Calculations on Ca4Pd3Ge (Pmm2) with r2SCAN yield a wavelength of the reflectance dip of 600 nm and a dip reflectivity R_dip of 47 %.